DFT results

formula, case, functional, result
bare α-Al2O3(1-102), "recoil ejection of O from the surface, single trajectory, topmost O bonded to 3 Al atoms of the slab and given 11.69 eV of kinetic energy along the outward normal, 1.22 nm² supercell, T = 0 K", r²SCAN molecular dynamics, force pulling the O back (at 4.62 fs) 4.38 eV/Å; force pulling the O back (at 9.76 fs) 5.57 eV/Å; force pulling the O back (at 14.81 fs) 5.13 eV/Å; force pulling the O back (at 22.38 fs) 3.21 eV/Å; force pulling the O back (at 32.19 fs) 1.30 eV/Å; force pulling the O back (at 44.05 fs) 0.93 eV/Å
"fluorinated monoclinic ZrO2(001), with 7.5 bridging F per nm²", "recoil ejection of O from the surface, kick along the outward normal to the O atom, which has 2 O-Zr bonds to the surface and lies 0.22 Å below the highest atom, 1.07 nm² cell at 0 K, one trajectory after a recoil of 10.43 eV", r²SCAN molecular dynamics, force pulling the O back (at 65.07 fs) 0.34 eV/Å
(101)-oriented α-cristobalite SiO2 with surface fluorine at an areal density of 4.9 × 10¹⁴ cm⁻², "recoil ejection of O from the surface, kick 50° from the outward normal at a random open azimuth to the O atom, which has 2 O-Si bonds to the surface and lies 1.42 Å below the highest atom, 1.63 nm² cell at 0 K, one trajectory after a recoil of 14.05 eV", r²SCAN molecular dynamics, force pulling the O back (at 136.83 fs) 0.00 eV/Å; force pulling the O back (at 163.83 fs) 0.01 eV/Å
"fluorinated monoclinic HfO2(001), with 7.6 bridging F per nm²", "recoil ejection of O from the surface, outward normal impulse on the oxygen atom, bound to the surface via 2 hafnium neighbors and recessed 0.21 Å from the highest atom, recoil energy 10.74 eV, one trajectory in a 1.06 nm² cell at 0 K", r²SCAN molecular dynamics, force pulling the O back (at 65.53 fs) 0.21 eV/Å
"initially bare W(110), then modified (added O: 7.1 per nm²)", "recoil ejection of O from the surface, kick along the outward normal to the O atom, which has 3 O-W bonds to the surface and is outermost, 0.85 nm² cell at 0 K, one trajectory after a recoil of 7.773 eV", r²SCAN molecular dynamics, force pulling the O back (at 5.77 fs) 5.31 eV/Å; force pulling the O back (at 12.93 fs) 5.11 eV/Å; force pulling the O back (at 23.18 fs) 1.86 eV/Å; force pulling the O back (at 34.53 fs) 1.07 eV/Å; force pulling the O back (at 51.78 fs) 0.41 eV/Å